Task: estimate the LDA result for rhombohedral ordered In0.2Ga0.8N (space group R3m) (ε_biax = +3% in the (0001) plane).
Answer: unit cell dimension a 3.313 Å, c 39.14 Å, density 6.208 g/cm3, average nearest-neighbor distance 1.950 Å, smallest first-neighbour distance of indium 2.084 Å and distance from In to its farthest first-shell neighbor 2.156 Å

Task: estimate the PBE result for wurtzite CdS (space group P63mc) (+2% biaxial strain in the (0001) plane).
Answer: strain energy per atom 5.896 meV per atom and half-trace of the in-plane stress tensor (compression negative) 1.756 GPa

Task: estimate the EAM (force field) result for WMo (space group Cmmm) (-3.6% biaxial strain in the (001) plane).
Answer: strain energy per atom 72.42 meV per atom and half-trace of the in-plane stress tensor (compression negative) -21.59 GPa

Q: What does revTPSS give for CsCl-type ruthenium monosilicide (space group Pm-3m)?
A: The D(E) averaged from about 0.2 eV below to about 0.2 eV above EF is 0.117 states/eV per atom, the ħω_p (directional average) is 5.680 eV and the ρ × λ (directional average) is 17.49 10⁻¹⁶ Ω m².